Simulation summary

Ag3NO3Se [R3c], (10-11) surface plane, half a plane of O termination above O and Ag, from the bulk band edges
functional: HSE06
electron affinity: 4.54 eV

AuGaZr [P-6m2], (10-10) surface plane, half a plane of Au termination above Zr
functional: r2SCAN
E_vac − EF: 4.62 eV

Bi6SeO12 [R-3], O vacancy, site 18f at 0.04 0.16 0.89
functional: DD-RSH-CAM
remark: further charges may be stable
(2+/0) thermodynamic transition level above the valence band edge: 1.78 eV
(2+/0) thermodynamic transition level below the conduction band edge: 1.83 eV

Na3YBr6 [P21/c], (010) surface, ending in half a plane of Br over half a plane of Br, Na, Br, NaY, Br, Na, 2 Br, 2 Br and Na, from the bulk band edges
functional: r²SCAN+rVV10
valence band maximum below the vacuum level: 7.38 eV

hexagonal La2O3 [P-3m1], Si on La's site next to Zr on La's site
functional: HSE06
remark: the host may rearrange around Si_La–Zr_La(0)
μ_spin(q = 0): 0 Bohr magnetons

tetragonal perovskite O3SnSr, N_O, 4a site at (0, 0, 0.25)
functional: r²SCAN with HSE06 band edges
luminescence band width at 300 K for capture of a hole by the defect with charge -1: 0.61 eV

CdSe5Zn4 [I-4m2], V_Zn, reduced coordinates (0, 0, 0.39), position 4e
functional: r²SCAN with HSE06 band edges
remark: further charges may be stable
300 K emission peak width (FWHM) for capture of a CBM electron by the -1 charge state: 0.35 eV

CsNaTe [P4/nmm], F_Te
functional: r²SCAN+rVV10 with HSE06 band edges
(1+/0) thermodynamic transition level above the valence band edge: 2.10 eV
(1+/0) thermodynamic transition level below the conduction band edge: 0.80 eV

NdO9P3 [C2221], (010) surface plane, 2 O termination above 2 P
functional: r2SCAN
perpendicular relaxation of the outermost oxygen atoms away from the slab's central plane: 0.04 Å

BiGaTe [Cm], I_Te, Wyckoff 2a (0.25, 0, 0.68), at the chemical potential limit that most favors the defect
functional: r²SCAN+rVV10 with HSE06 band edges
remark: further charges may be stable
formation energy at the VBM for charge state +1: 0.08 eV

IrY3 [Pnma], (100) surface plane, 2 Y termination above Ir
functional: r2SCAN
E_vac − EF: 2.78 eV

(Ga0.625Rh0.375)2Se3 [Cc], chemically disordered alloy
functional: r2SCAN
remark: The cell didn't keep the structure that is given, since its atoms moved up to 0.9 Å from their sites, so its values are those of a distorted form
E_form: -0.42 eV atom⁻¹